Crystal, Symmetry, Case, Theory, E_vac − EF [eV]
Pd5AgAu3In, P4/nmm, (115) surface, r2SCAN, 5.0
La2Pt6Si(10-17) surface, R-3m, -, LDA, 4.8